Simulation summary

transition-state theory on r²SCAN+rVV10 run on single Cl adatom on a WSe₂ monolayer (remark: this method missed its lab check on barriers; the prefactor is assumed, and may be tenfold off) finished: rate per path of hopping in the easiest direction (25 °C) = 3.9e+10 s⁻¹, rate per path of hopping in the easiest direction (100 °C) = 1.4e+11 s⁻¹